DFT results

crystal	case	functional	remark	per-cell infrared absorption intensity for light polarized normal to the surface [km/mol]
(0001) face of beta-Si3N4 carrying 6.0 NH2 sites and 6.0 NH sites per nm²	band of the less bonded N-H stretch of hydrogen-bonded NH2 bonded to Hf and Si (one mode per cell) at the reacting site after the step N-HfCl3* + NH3 → N-HfCl2(NH2)* + HCl (earlier: HfCl4 binds at N-H and loses Cl as HCl), A_cell = 1.5 nm²	rev-vdW-DF2	not checked against measurements; the product may have lower forms	10